Compound, System, Theory, Remark, Result
hydroxylated (101) face of α-cristobalite SiO2 with 4.9 OH nm⁻² present as single silanols, "band of the O-C stretch of CH3 bonded to O (2 modes per cell) at the reacting site after the step O-H* + Si(nPr)(OMe)3 → O-Si(nPr)(OMe)2* + MeOH, 1.6 nm² cell", rev-vdW-DF2, such values missed their lab check in r2SCAN+rVV10; the product may have lower forms, intensity-weighted harmonic frequency ΣI_iω_i/ΣI_i 1058 1/cm
fluorite CaF2, "O_F-O_F pair, charge +1, D2h symmetry, local vibrational mode: the highest of 2, mainly a stretch of O-O", RPBE at r2SCAN's lattice, -, harmonic frequency 1141 1/cm